Within r²SCAN+rVV10, a top Hf atom (originally bonded to 5 F and 1 O) carrying 2 hfac (the surface has 2 F fewer) on amorphous HfO2 with 6.7 F per nm² (1.19 nm² cell) (remark: crowded by its periodic images; one patch of a glass that a learned potential made; the surface is metastable, as it has a lower form) is found to have a Bader charge of the Hf atom of 2.84 e, a total Bader charge of the ligands of -1.54 e, an outward displacement of the Hf atom of 0.19 Å, a length of the Hf atom's shortest bond to the surface of 1.94 Å and a number of the Hf atom's remaining bonds to the surface of 5.

Within r²SCAN+rVV10, a top Hf atom (originally bonded to 6 O) carrying 1 CH3COO (the surface has 1 H on its O atoms) on bare monoclinic HfO2(-111) (1.31 nm² cell) is found to have a Bader charge of the Hf atom of 2.77 e, a total Bader charge of the ligands of -0.73 e, an outward displacement of the Hf atom of 0.05 Å, a length of the Hf atom's shortest bond to the surface of 2.08 Å and a number of the Hf atom's remaining bonds to the surface of 6.